Computed values

Crystal	Space group	System	Theory	Eg (HSE06, α = 10%) [eV]
KAgIrF7	C2/c	share: 10	HSE06 with 10% exact exchange	0.29